MS0 run on CoI2O6 in P2_1, O-site S (site 1 of 6), 1 out of 24 (remark: doubtful: it includes the strain energy of another functional's geometry) finished: ΔE_sub = 2.5 eV
HSE06 run on La6As2P3Se in P-1, As-site Sn, 1 out of 6 (remark: doubtful: it includes the strain energy of another functional's geometry) finished: ΔE_sub = 2.5 eV